Within r2SCAN + T-matrix and Boltzmann transport, a nitrogen atom occupying an oxygen lattice site (N_{O}) in alpha-gallium oxide in R-3c, No. 167 (q = +5, N relaxed into a vacancy–N_i-like complex, phonon–electron scattering omitted, n_def = 1 × 10^20 cm^-3) (remark: this method missed its lab check on dopants that give free carriers; the defect's scattering is probably a little low) is found to have an average rate of phonon scattering by defects at 1.5 THz from bond-stiffness changes alone of 19 ns⁻¹, an average rate of phonon scattering by defects at 2 THz from bond-stiffness changes alone of 74 ns⁻¹, an average rate of phonon scattering by defects at 3 THz from bond-stiffness changes alone of 410 ns⁻¹, an average rate of phonon scattering by defects at 4 THz from bond-stiffness changes alone of 270 ns⁻¹, an average rate of phonon scattering by defects at 6 THz from bond-stiffness changes alone of 260 ns⁻¹ and an average rate of phonon scattering by defects at 8 THz from bond-stiffness changes alone of 280 ns⁻¹.